DFT results

We ran r2SCAN meta-GGA on MgTi4 (space group Immm) and found that its closest Ti–Ti contact distance is 2.77 Å and its closest Mg–Mg contact distance is 2.97 Å.

We ran r2SCAN meta-GGA on tetragonal FeCuP (space group P4/nmm) and found that its unscreened Drude plasma energy is 1.90 eV, its ħω of the lowest plasmon is 20.01 eV, its −ε′/ε″ (633 nm) is 0.02, its percentage of solar radiation absorbed by an opaque slab is 46 %, its VLT (10 nm film) is 24 % and its ⟨ε2^inter⟩ (800–2500 nm) is 31.